LDA predicts that PtSiGe (space group P4/nmm) has a calculated band gap of 0.0 eV.